Simulation summary

the RPA on a reaction (on r2SCAN's orbitals) run on tetragonal CaMg₄Te₅ in I4/mmm, reaction: release_Te finished: energy to give off solid Te by the RPA = 2.05 eV per Te atom